Compound; Symmetry; Functional; Compression modulus [GPa]
Y3NiSb3; P3m1; r²SCAN; 74